DFT results

We ran r2SCAN with spin–orbit coupling on electrons in löllingite (iron diarsenide) (remark: The undoped crystal's own electrons and holes change the coefficient by 10 μV/K or more up to 10¹⁹ per cm³ at 600 K and up to 10²⁰ at 900 K, and the second set's often at heavier doping and lower temperature too. Those values hang on the gap, and on giving electrons and holes the same relaxation time. r2SCAN usually makes a gap too narrow. HSE06 gives these bands a gap of 1.29 eV) and found that its thermopower S with 1e+18 carriers/cm³ at 900 K is -109 μV/K, its thermopower S with 1e+19 carriers/cm³ at 900 K is -137 μV/K, its thermopower S with 1e+20 carriers/cm³ at 900 K is -279 μV/K and its thermopower S with 1e+21 carriers/cm³ at 900 K is -194 μV/K.
We ran HSE06 with spin–orbit coupling on electrons in Sr₃Ga₂N₄ (space group No. 15) and found that its thermopower S with 1e+18 carriers/cm³ at 900 K is -465 μV/K, its thermopower S with 1e+19 carriers/cm³ at 900 K is -272 μV/K and its thermopower S with 1e+20 carriers/cm³ at 900 K is -113 μV/K.